Compound	Symmetry	Theory	Result
Bi<sub>2</sub>LaO<sub>4</sub>I	No. 123	HSE	calculated E<sub>gap</sub> 2.05 eV
Rb (rubidium)	No. 194	r²SCAN	ΔE<sub>f</sub> 0.00 eV atom⁻¹